Computed values

Crystal	Symmetry	Theory	Remark	Energy relative to the Cmcm structure [meV/atom]
silica	P6222	MACE-MPA-0 (machine-learned potential)	-	2.20
hafnium disilicide	Fm-3m	optB88-vdW	doubtful: it includes the strain energy of another functional's geometry	748.0